crystal; space group; functional; formation enthalpy [eV/atom]
F₇NbSc; P4₂/mnm; r²SCAN+rVV10; -3.67